We ran LAK on r²SCAN geometries on an O atom (bonded to 1 In, 1 Ga and 2 Zn; 3.72 Å from the defect) at an O vacancy holding one H (charge -1; as H on metal; the missing O was bonded to 1 In, 2 Ga and 1 Zn; nearest metals Ga at 1.6 Å, Ga at 1.8 Å, Zn at 2.5 Å, In at 2.8 Å and Ga at 3.3 Å) in amorphous In-Ga-Zn oxide (In:Ga:Zn = 2:3:1) (remark: such values missed their lab check; a learned potential made the glass; metals trap two of the electrons, and in HSE06 such forms are almost never as stable as charge +1) and found that its ¹⁷O quadrupole coupling C_Q (eQV_zz/h) is -1.07 MHz.
We ran LAK on r²SCAN geometries on an O atom (bonded to 3 Ga; 3.64 Å from the defect) at an O vacancy (charge 0; the missing O was bonded to 3 Ga; nearest metals Ga at 1.5 Å, Ga at 1.9 Å, Ga at 2.2 Å, Ga at 3.1 Å and Zn at 3.4 Å) in Ga-Zn-O in the amorphous phase (Ga:Zn at. ratio 2:1) (remark: such values missed their lab check; a learned potential made the glass; includes a lasting rearrangement of the glass) and found that its ¹⁷O quadrupole coupling C_Q (eQV_zz/h) is 5.78 MHz.
We ran HSE06 on r²SCAN geometries on an O atom (bonded to 3 Ga; 3.19 Å from the defect) at an O vacancy holding one H (charge -1; as H on metal; the missing O was bonded to 3 Ga; nearest metals Ga at 1.6 Å, Ga at 1.7 Å, Ga at 2.2 Å, Ga at 3.2 Å and Ga at 3.3 Å) in Ga-Zn-O in the amorphous phase (Ga:Zn at. ratio 5:1) (remark: such values missed their lab check; a learned potential made the glass; metals trap two of the electrons) and found that its ¹⁷O quadrupole coupling C_Q (eQV_zz/h) is 5.75 MHz.
We ran LAK on r²SCAN geometries on an O atom (bonded to 2 Ga and 2 Zn at 1.84 to 2.20 Å) in amorphous Ga-Zn oxide (Ga:Zn = 1:1) (defect-free, quenched sample 7) (remark: such values missed their lab check; a learned potential made the glass; the sign means little, as η is near 1) and found that its ¹⁷O quadrupole coupling C_Q (eQV_zz/h) is 2.71 MHz.